formula; space group; method; result
Hg₃PF₆; P3̄1m, #162; r2SCAN; "number of electrons in occupied 5d states per Hg atom 10; occupied Hg 5d band center relative to the Fermi level -6.98 eV; number of electrons in occupied 3p states per P atom 0.8; occupied P 3p band center relative to the Fermi level -8.55 eV; number of electrons in occupied 2p states per F atom 5.6; occupied F 2p band center relative to the Fermi level -5.41 eV"
Rb₂Sb₄S₇; P1̄, #2; r²SCAN+rVV10; "number of electrons in occupied 4p states per Rb atom 6.0; occupied Rb 4p band center relative to the valence band maximum -10.25 eV; number of electrons in occupied 5s states per Sb atom 1.8; occupied Sb 5s band center relative to the valence band maximum -8.04 eV; number of electrons in occupied 5p states per Sb atom 2.5; number of electrons in occupied 3p states per S atom 4.7"